DFT results

1. initially adsorbate-free Mo(110) slab with H added at an areal density of 28.6 nm⁻², recoil ejection of H from the surface, kick along the outward normal to the H atom, which has 1 H-Mo bond to the surface and is outermost, 0.84 nm² cell at 0 K: PBEsol on r²SCAN geometries (remark: the same calculation in r2SCAN missed its lab check on differences between elements' cohesive energies) energy cost of removing a neutral hydrogen atom with all atomic positions fixed 2.90 eV
2. Si(110) with one H on every top Si atom and 9.6 per nm² of further H added, recoil ejection of H from the surface, kick along the outward normal to the H atom, which has 1 H-Si bond to the surface and is outermost, 1.25 nm² cell at 0 K: r2SCAN (remark: this method missed its lab check on differences between elements' cohesive energies) energy cost of removing a neutral hydrogen atom with all atomic positions fixed 3.72 eV
3. initially adsorbate-free W(110) slab with F added at an areal density of 21.2 nm⁻², recoil ejection of F from the surface, kick along the outward normal to the F atom, which has 1 F-W bond to the surface and is outermost, 0.85 nm² cell at 0 K: RPBE on r²SCAN geometries (remark: the same calculation in r2SCAN missed its lab check on differences between elements' cohesive energies) energy cost of removing a neutral fluorine atom with all atomic positions fixed 6.17 eV
4. a-InGaZnO4 with OH (reconstructed) + 3.4 HCl nm⁻², recoil ejection of ZnCl from the surface, kick along the outward normal to the group ZnCl as a whole, which has 2 Zn-O bonds to the surface and whose Zn lies 1.08 Å below the highest atom, 1.16 nm² cell at 0 K: HSE06 on r²SCAN geometries (remark: not checked against measurements; a learned potential made the glass) energy required to fully detach neutral ZnCl without re-optimisation of either fragment 6.26 eV
5. surface formed when 6.3 F atoms per nm² are added to clean Ge(100) with p(2×2) dimer buckling, recoil ejection of F from the surface, kick along the outward normal to the F atom, which has 1 F-Ge bond to the surface and is outermost, 1.28 nm² cell at 0 K: PBEsol on r²SCAN geometries (remark: the same calculation in r2SCAN missed its lab check on differences between elements' cohesive energies) energy cost of removing a neutral fluorine atom with all atomic positions fixed 5.03 eV
6. monolayer of MoS2, then modified (S replaced by 2 O: 11.5 per nm²), recoil ejection of MoO4 from the surface, kick along the outward normal to the group MoO4 as a whole with ligands that it shared with its neighbours, which has 2 Mo-O and 3 O-Mo bonds to the surface and whose Mo lies 1.85 Å below the highest atom, 1.40 nm² cell at 0 K: HSE06 on r²SCAN geometries (remark: not checked against measurements) energy required to fully detach neutral MoO4 without re-optimisation of either fragment 15.51 eV
7. fluorinated monoclinic HfO2(001), with 7.6 bridging F per nm², then modified (O replaced by 2 F: 5.7 per nm²), recoil ejection of HfF from the surface, kick along the outward normal to the group HfF as a whole, which has 2 Hf-O and 5 Hf-F bonds to the surface and whose Hf lies 1.61 Å below the highest atom, 1.06 nm² cell at 0 K: r2SCAN (remark: not checked against measurements) energy required to fully detach neutral HfF without re-optimisation of either fragment 21.37 eV
8. fluorinated anatase TiO2(001), with 4.7 terminal F per nm², recoil ejection of Ti from the surface, kick along the outward normal to the Ti atom, which has 5 Ti-O bonds to the surface and lies 1.67 Å below the highest atom, 1.28 nm² cell at 0 K: RPBE on r²SCAN geometries (remark: not checked against measurements; the free atom's calculated spin isn't the real one's) energy cost of removing a neutral titanium atom with all atomic positions fixed 20.31 eV
9. initially adsorbate-free Al(111) slab with F added at an areal density of 14.5 nm⁻², recoil ejection of F from the surface, kick along the outward normal to the F atom, which has 1 F-Al bond to the surface and is outermost, 0.83 nm² cell at 0 K: PBEsol on r²SCAN geometries (remark: the same calculation in r2SCAN missed its lab check on differences between elements' cohesive energies) energy cost of removing a neutral fluorine atom with all atomic positions fixed 7.25 eV
10. F-modified MgO(100) (O → 2 F, 2.8 per nm²), initially bare, recoil ejection of Mg from the surface, kick along the outward normal to the Mg atom, which has 4 Mg-F bonds to the surface and is outermost, 1.41 nm² cell at 0 K: RPBE on r²SCAN geometries (remark: not checked against measurements) energy cost of removing a neutral magnesium atom with all atomic positions fixed 12.11 eV
11. GaN(0001) at an F coverage of 3/4 relative to the outermost Ga atoms, recoil ejection of N from the surface, kick along the outward normal to the N atom, which has 4 N-Ga bonds to the surface and lies 2.34 Å below the highest atom, 1.05 nm² cell at 0 K: PBEsol on r²SCAN geometries (remark: not checked against measurements) energy cost of removing a neutral nitrogen atom with all atomic positions fixed 9.02 eV
12. initially bare β-Si3N4(10-10), then modified (2 N replaced by 3 O: 3.0 per nm²), recoil ejection of SiO from the surface, kick along the outward normal to the group SiO as a whole with ligands that it shared with its neighbours, which has 1 Si-N, 2 Si-O and 1 O-Si bonds to the surface and whose Si lies 1.04 Å below the highest atom, 1.32 nm² cell at 0 K: RPBE on r²SCAN geometries (remark: not checked against measurements) energy required to fully detach neutral SiO without re-optimisation of either fragment 13.27 eV
13. initially bare Cu(111), then modified (added Cl: 13.7 per nm²), recoil ejection of Cu from the surface, kick along the outward normal to the Cu atom, which has 4 Cu-Cl bonds to the surface and lies 1.10 Å below the highest atom, 0.66 nm² cell at 0 K: r²SCAN+rVV10 on r²SCAN geometries (remark: the same calculation in r2SCAN missed its lab check on differences between elements' cohesive energies) energy cost of removing a neutral copper atom with all atomic positions fixed 5.43 eV
14. a-Al2O3 with OH (reconstructed) + 5.4 HCl nm⁻², recoil ejection of AlCl3 from the surface, kick along the outward normal to the group AlCl3 as a whole, which has 1 Al-O bond to the surface and whose Al lies 1.57 Å below the highest atom, 1.11 nm² cell at 0 K: RPBE on r²SCAN geometries (remark: not checked against measurements; a learned potential made the glass) energy required to fully detach neutral AlCl3 without re-optimisation of either fragment 3.10 eV
15. GaAs(110) with one OH on each top Ga and one H on each top As, recoil ejection of OH from the surface, kick along the outward normal to the group OH as a whole, which has 1 O-Ga bond to the surface and whose O lies 0.49 Å below the highest atom, 1.35 nm² cell at 0 K: r²SCAN+rVV10 on r²SCAN geometries (remark: not checked against measurements) energy required to fully detach neutral OH without re-optimisation of either fragment 4.30 eV
16. Si–H-terminated α-cristobalite SiO2(101) (4.9 Si–H nm⁻²), recoil ejection of Si from the surface, kick along the outward normal to the Si atom, which has 4 Si-O bonds to the surface and lies 2.36 Å below the highest atom, 1.63 nm² cell at 0 K: PBEsol on r²SCAN geometries (remark: not checked against measurements) energy cost of removing a neutral silicon atom with all atomic positions fixed 21.80 eV